Simulation summary

Calculations on wurtzite Al0.75Sc0.25N co-doped with Zn (8.33% of cation sites) and Si (8.33% of cation sites) (zero external stress, random alloy modelled by one Al28Sc12Si4Zn4N48 SQS) with r²SCAN+rVV10 yield a clamped static relative permittivity perpendicular to the c axis of 9.52 and an ε_33^S (static) of 12.70.

With PBEsol, we obtain for gallium-doped wurtzite Al0.75Sc0.25N (16.7% of cation sites) ((0001) film, in-plane biaxial strain -2%, a single quasi-random Al28Sc12Ga8N48 configuration) (remark: not checked against measurements) a clamped static relative permittivity perpendicular to the c axis of 9.66 and an ε_33^S (static) of 11.70.

Calculations on Li-doped wurtzite Zn0.67Mg0.33O with 4.17% cation substitution and compensating O vacancies on 2.08% of O sites (zero external stress, random alloy modelled by one Zn30Mg16Li2O47 SQS) with PBEsol (remark: not checked against measurements) yield a clamped static relative permittivity perpendicular to the c axis of 7.76 and an ε_33^S (static) of 9.03.

Calculations on wurtzite GaN with Zn on 4.17% of the cation sites and Zr on 4.17% of the cation sites (stress-free, one quasi-random Ga44Zn2Zr2N48 cell) with HSE06 (remark: not checked against measurements) yield a clamped static relative permittivity perpendicular to the c axis of 9.64 and an ε_33^S (static) of 10.97.

Calculations on wurtzite GaN co-doped with Zn (8.33% of cation sites) and Ti (8.33% of cation sites) ((0001) film, in-plane biaxial strain 0%, a single quasi-random Ga40Zn4Ti4N48 configuration) with LDA (remark: not checked against measurements) yield a clamped static relative permittivity perpendicular to the c axis of 10.71 and an ε_33^S (static) of 12.62.

Calculations on wurtzite GaN with Sc on 33.3% of the cation sites ((0001) film at -3% biaxial strain, one quasi-random Ga32Sc16N48 cell) with PBEsol (remark: not checked against measurements) yield a clamped static relative permittivity perpendicular to the c axis of 10.84 and an ε_33^S (static) of 12.35.

With LDA, we obtain for boron-doped wurtzite Al0.75Sc0.25N (12.5% of cation sites) (zero external stress, random alloy modelled by one Al30Sc12B6N48 SQS) a clamped static relative permittivity perpendicular to the c axis of 11.47 and an ε_33^S (static) of 15.07.

Calculations on wurtzite AlN:Si with 6.25% cation-site substitution and 2.08% of cation sites vacant for charge compensation ((0001) film, in-plane biaxial strain +3%, a single quasi-random Al44Si3N48 configuration) with r²SCAN+rVV10 (remark: not checked against measurements) yield a clamped static relative permittivity perpendicular to the c axis of 8.49 and an ε_33^S (static) of 10.00.

Calculations on wurtzite GaN with Y on 41.7% of the cation sites (stress-free, one quasi-random Ga28Y20N48 cell) with PBEsol (remark: not checked against measurements) yield a clamped static relative permittivity perpendicular to the c axis of 12.70 and an ε_33^S (static) of 16.04.

Calculations on wurtzite GaN co-doped with Mg (12.5% of cation sites) and Si (12.5% of cation sites) (zero external stress, random alloy modelled by one Ga36Mg6Si6N48 SQS) with r²SCAN+rVV10 (remark: not checked against measurements) yield a clamped static relative permittivity perpendicular to the c axis of 9.58 and an ε_33^S (static) of 10.54.

With r2SCAN, we obtain for wurtzite AlN co-doped with Mg (8.33% of cation sites) and Si (8.33% of cation sites) ((0001) film, in-plane biaxial strain +3%, a single quasi-random Al40Mg4Si4N48 configuration) (remark: not checked against measurements) a clamped static relative permittivity perpendicular to the c axis of 8.64 and an ε_33^S (static) of 9.94.

Calculations on wurtzite GaN with 4.17% of the anions replaced by P (Ga48P2N46 supercell, cell shape and volume relaxed to zero stress) with LDA (remark: not checked against measurements) yield a clamped static relative permittivity perpendicular to the c axis of 10.08 and an ε_33^S (static) of 11.26.

With r2SCAN, we obtain for wurtzite AlN with Sc on 16.7% of the cation sites ((0001) film at +1% biaxial strain, one quasi-random Al40Sc8N48 cell) (remark: not checked against measurements) a clamped static relative permittivity perpendicular to the c axis of 8.80 and an ε_33^S (static) of 11.40.

With r²SCAN+rVV10, we obtain for wurtzite Zn0.67Mg0.33O with 4.17% of the anions replaced by S (zero external stress, random alloy modelled by one Zn32Mg16O46S2 SQS) (remark: not checked against measurements) a clamped static relative permittivity perpendicular to the c axis of 7.41 and an ε_33^S (static) of 8.47.

Calculations on GaN in the wurtzite structure with 2.08% of its cations and 2.08% of its nitrogen atoms removed to form compensating vacancies (Ga47N47 supercell, cell shape and volume relaxed to zero stress) with LDA (remark: the gap is narrow, which makes responses unsure) yield a clamped static relative permittivity perpendicular to the c axis of 10.24 and an ε_33^S (static) of 11.26.

Calculations on wurtzite ZnO co-doped with Na (4.17% of cation sites) and Al (4.17% of cation sites) (zero external stress, random alloy modelled by one Zn44Na2Al2O48 SQS) with HSE06 (remark: not checked against measurements) yield a clamped static relative permittivity perpendicular to the c axis of 8.00 and an ε_33^S (static) of 8.95.

With r2SCAN, we obtain for dysprosium-doped wurtzite AlN (4.17% of cation sites) (zero external stress, random alloy modelled by one Al46Dy2N48 SQS) a clamped static relative permittivity perpendicular to the c axis of 8.13 and an ε_33^S (static) of 9.63.

With r²SCAN+rVV10, we obtain for wurtzite GaN with Mg on 12.5% of the cation sites and Hf on 12.5% of the cation sites (stress-free, one quasi-random Ga36Mg6Hf6N48 cell) (remark: not checked against measurements) a clamped static relative permittivity perpendicular to the c axis of 10.00 and an ε_33^S (static) of 12.23.

With HSE06, we obtain for wurtzite ZnO co-doped with Li (4.17% of cation sites) and Sc (4.17% of cation sites) (zero external stress, random alloy modelled by one Zn44Li2Sc2O48 SQS) (remark: not checked against measurements) a clamped static relative permittivity perpendicular to the c axis of 8.16 and an ε_33^S (static) of 9.31.

With HSE06, we obtain for Ca-doped wurtzite Al0.75Sc0.25N with 18.8% cation substitution and compensating N vacancies on 6.25% of N sites (zero external stress, random alloy modelled by one Al27Sc12Ca9N45 SQS) a clamped static relative permittivity perpendicular to the c axis of 11.31 and an ε_33^S (static) of 18.33.

With LDA, we obtain for wurtzite GaN with Er on 50% of the cation sites (stress-free, one quasi-random Ga24Er24N48 cell) (remark: not checked against measurements) a clamped static relative permittivity perpendicular to the c axis of 12.75 and an ε_33^S (static) of 15.97.

Calculations on indium-doped wurtzite Al0.75Sc0.25N (2.08% of cation sites) (zero external stress, random alloy modelled by one Al35Sc12InN48 SQS) with HSE06 yield a clamped static relative permittivity perpendicular to the c axis of 8.96 and an ε_33^S (static) of 11.82.

With r2SCAN, we obtain for scandium-doped wurtzite GaN (16.7% of cation sites) ((0001) film, in-plane biaxial strain +3%, a single quasi-random Ga40Sc8N48 configuration) (remark: not checked against measurements) a clamped static relative permittivity perpendicular to the c axis of 11.12 and an ε_33^S (static) of 12.97.

Calculations on wurtzite GaN co-doped with Zn on 4.17% of cation sites and O on 4.17% of anion sites (zero external stress, random alloy modelled by one Ga46Zn2N46O2 SQS) with PBEsol (remark: not checked against measurements) yield a clamped static relative permittivity perpendicular to the c axis of 10.21 and an ε_33^S (static) of 11.29.